1. hexagonal zirconium diboride in No. 191, Bi diffusion via vacancies, substitutional on the Zr site, paired with V_Zr: r2SCAN q$_{Bader}$(Bi) at the transition state 0.57 e, Bi magnetic moment at the saddle point 0 μ_B, relaxation volume at the saddle point 9.9 Å^3, d$_{min}$(Bi-B) at the TS 2.46 Å, d$_{min}$(Bi-Zr) at the TS 2.68 Å
2. the gas-phase dissociative ionization e⁻ + Fe(C6H6)(C4H6) → Fe(C4H6)⁺ + C6H6 + 2 e⁻, ligand: butadiene: ωB97M-V//ωB97X-D3(BJ) (remark: not checked against measurements; the double hybrid and the other functionals disagree) thermodynamic threshold (T = 0 K) 7.90 eV
3. Si dangling bond with two Ge back bonds and one O back bond near the interface between a HfO$_{2}$/SiO$_{2}$ stack and Si$_{0.75}$Ge$_{0.25}$(001) strained to the Si lattice constant, 0.4 Å into the Si0.75Ge0.25 from interface 4, the lower (001) face of Si0.75Ge0.25 against SiO2, total charge 0, reaction: Si• + HF → Si-F + H: r²SCAN+rVV10 (remark: one path at one site in one model; the released atom ends up bonded, not free; an end point may not be fully relaxed; not checked against measurements) ΔE$_{FS}$ vs. DB⁰ + HF(g) -2.14 eV
4. CH$_{3}$CH(CH$_{3}$)OH on Cl-precovered Ru(0001) (5.9 Cl/nm²), surface cell area 1.02 nm²: rev-vdW-DF2 shortest O–Ru bond length between adsorbate and surface 2.19 Å, internal C-C bond length of the adsorbate 1.52 Å, length of the C–O bond in the adsorbed state 1.47 Å
5. diffusion of Zn along the Rh(111)–α-quartz SiO$_{2}$(0001) coincidence boundary, SiO$_{2}$ being O-terminated, periodic interface cell with 13:4 surface cells, 13.9° between the lattices, SiO$_{2}$ strain -1.5% × -1.5%: r2SCAN (remark: this method missed its lab check; an idealized interface) segregation energy referenced to the solute's lowest-energy site in bulk Rh (negative values favor segregation) -0.84 eV
6. bare GaAs (001) slab with a c(4×4)β surface reconstruction, reaction SbH3(g) → SbH2* + H* (dissociative adsorption) at the two atoms of one dimer (bare As and bare As), central dimer of the block, 1.28 nm² surface cell: HSE06-D3(BJ)//r²SCAN+rVV10 (remark: not checked against measurements; other bonds change too) reaction energy relative to the separated reactants 0.49 eV
7. monoclinic zirconia in No. 14, Ta-for-Zr substitution, charge 0, spin 1/2, about C1 symmetry, nucleus: O with 1 Ta at 2.12 Å and 3 Zr at 2.16 to 2.27 Å, 2.12 Å from the atom with the most spin: r²SCAN on HSE06 geometries (remark: in a test radical the isotropic part was over 25% off the all-electron value) Fermi contact hyperfine coupling a$_{iso}$ of ¹⁷O -1.75 MHz, axial component of the ¹⁷O hyperfine tensor, (A∥ − A$_{iso}$)/2 -2.81 MHz
8. [Fe(C$_{2}$H$_{8}$N$_{2}$)$_{2}$(H$_{2}$O)$_{2}$]²⁺ complex in water, octahedral, quintet, ligand bound by 4 amine N; ligand, in any protonation state: ethylenediamine: B3LYP-D4/C-PCM with no outer waters highest harmonic vibrational frequency 3838 cm^-1
9. dissociation of adsorbed Al(CH$_{3}$)$_{3}$Cl into adsorbed Al(CH$_{3}$)$_{3}$ and Cl on the C-covered, Al-terminated Al$_{3}$Ta(110) surface (8.6 C nm⁻²), surface cell area 1.4 nm²: rev-vdW-DF2 (remark: this method missed its lab check on clean surfaces' barriers; the layer has a lower arrangement that the search missed; the surface itself rearranges; counts from the reactant's rearranged layer; may include a further rebuilding of the surface; the clean surface's value is doubtful) transition-state energy relative to that on the clean surface, both referenced to the gas phase -0.78 eV
10. amorphous indium-zinc oxide (2:1 In:Zn), Zn atom (bonded to 4 O; 3.75 Å from the defect) at an O vacancy (charge +2; the missing O was bonded to 1 In and 3 Zn; nearest metals Zn at 1.8 Å, Zn at 2.0 Å, In at 2.7 Å, Zn at 2.7 Å and In at 3.3 Å): HSE06 on r²SCAN geometries (remark: such values missed their lab check; a learned potential made the glass) ⁶⁷Zn quadrupole coupling constant (C_Q) -24.6 MHz
11. C on N's site with added H near the interface of Si3N4 on the polar faces of GaN, Ga-face GaN(0001)/Si$_{3}$N$_{4}$, interface no. 1, 1.4 Å on the GaN side: HSE06 (remark: one site in one model; its depth differs with its charge; not checked against measurements) ΔE$_{rxn}$ for passivation at E$_{F}$ = (E$_{C}$ + E$_{V}$)/2 of GaN (molecular H$_{2}$ reservoir, negative = exothermic) -1.53 eV
12. MoO$_{2}$ClI···TiCl$_{3}$I product complex formed by gas-phase ligand exchange between MoO$_{2}$I$_{2}$ and TiCl$_{4}$, spin singlet: ωB97X-D3(BJ) distance between the Ti and I atoms that become bonded in the reaction 2.86 Å, MBO of the Ti–I bond that forms in the reaction 0.53